Calculations on Sc on Hf's site next to interstitial Cu in monoclinic HfO2 [P21/c] (charge -1, spin 1/2, about C1 symmetry, nucleus: O with 4 Hf at 2.09 to 2.30 Å and 1 Cu at 2.27 Å, 2.27 Å from the atom with the most spin) with HSE06 (remark: this charge is never the stable one) yield a principal ¹⁷O hyperfine value (smallest in size) of -40.0 MHz, a principal ¹⁷O hyperfine value (middle in size) of -40.1 MHz, a principal ¹⁷O hyperfine value (largest in size) of -70.7 MHz and a core-polarization part of the isotropic ¹⁷O hyperfine coupling of 7.59 MHz.
Calculations on an O atom (bonded to 2 In and 1 Zn at 1.96 to 2.15 Å) in amorphous In-Ga-Zn oxide (In:Ga:Zn = 2:1:3) (defect-free, quenched sample 7) with LAK on r²SCAN geometries (remark: such values missed their lab check; a learned potential made the glass) yield a quadrupole coupling C_Q of ¹⁷O of 3.27 MHz.